{"formula": "In2GeTe", "sg": "I-42d", "case": "+0.8% biaxial strain in the (001) plane", "xc": "HISS", "calculated energy gap [eV]": 0.77}